{"compound": "orthorhombic Cr1 H2 Sc1", "space_group": "Pmmm", "system": "uniaxial strain ε = +1% along [001]", "method": "DFT-r2SCAN", "net spin moment [Bohr magnetons per atom]": 0.59}
{"compound": "hexagonal N6 Nb1 Ta2 V3", "space_group": "P-6", "system": "(0001)-plane biaxial strain: +2%", "method": "DFT-r2SCAN", "E_strain [meV per atom]": 16.94, "⟨σ∥⟩ (tension positive) [GPa]": 12.97}